Simulation summary

According to Boltzmann equation in r²SCAN, CrTiVS4 [Cm] has a share of the lattice thermal conductivity that is tunnelling between modes at 300 K by the Boltzmann equation in r2SCAN of 1.36 % and a mean width of the phonons, as a share of their frequency, at 300 K by the Boltzmann equation in r2SCAN of 1.05 %.
According to HSE06, on the structure from r²SCAN+rVV10, of the electrons alone, at long wavelengths, AgBSe2 [C2] has a birefringence in HSE06 of 0.169 and a refractive index in HSE06 of 2.748.